First-principles data

* HfC (space group P63mc): HSE06@PBE computed band-gap energy 1.34 eV
* orthorhombic W3TeO12 (space group Pmm2, No. 25): DFT (PBEsol) theoretical density 6.585 g/cm^3, avg. NN distance r_NN 1.848 Å, a 5.337 Å, b lattice parameter 10.67 Å, c lattice constant 3.858 Å, average distance from the Te site to its 5 nearest neighbors 1.900 Å
* Ge9SnSi2 (space group Cm): HSE06 hybrid DFT computed band-gap energy 0.40 eV
* tetragonal NbWO4 (space group I-4m2, No. 119): PET-MAD-S 1.6 (machine-learned potential) Voigt–Reuss–Hill shear modulus 84.86 GPa, Hill Young's modulus E_H 222.8 GPa, elastic stiffness c11 624.0 GPa, elastic stiffness c12 102.1 GPa, elastic stiffness c13 32.43 GPa, elastic stiffness c33 319.6 GPa
* Al2PAs (space group P3m1), -3% uniaxial strain along [0001]: GFN1-xTB (tight binding) volume 21.1 A^3/atom
* orthorhombic Ni2GeSi (space group Pmc21, No. 26), (001) plane strained biaxially by +3%: PBE+rVV10L DOS near E_F (about ±0.2 eV) 0.354 states/eV per atom, strain-induced change in total energy 15.99 meV per atom, mean in-plane normal stress in the tension-positive convention 6.234 GPa
* triclinic Sn2Sb2Te5 (space group P-1, No. 2), P-1 atomic arrangement with 50% mixed pairs: PET-MAD-S 1.6 (machine-learned potential) E_form -0.18 eV per atom
* NiAgCu4Al2 (space group R3m), +1.6% uniaxial strain along [11-20], other dimensions held: PET-OMat-S (machine-learned potential) strain-induced change in total energy 2.201 meV per atom, uniaxial stress (tension positive) 3.350 GPa
* orthorhombic Ag3AuCu2Sn2 (space group Amm2, No. 38), P = 5 GPa: DFT (PBE) volume 17.1 A^3/atom
* tetragonal TaAlN (space group P4/nmm, No. 129): PET-OMAD-S (machine-learned potential) volume 13.0 A^3/atom
* orthorhombic Hg4PbSiP4 (space group Amm2, No. 38): DFT (PBE) (remark: doubtful: the cell's symmetry or starting geometry may have kept it from a lower structure) DOS near E_F (about ±0.2 eV) 0.299 states/eV per atom
* rhombohedral Ag2Cu2Al (space group R3m, No. 160), (0001) plane strained biaxially by -0.8%: r2SCAN meta-GGA DOS near E_F (about ±0.2 eV) 0.274 states/eV per atom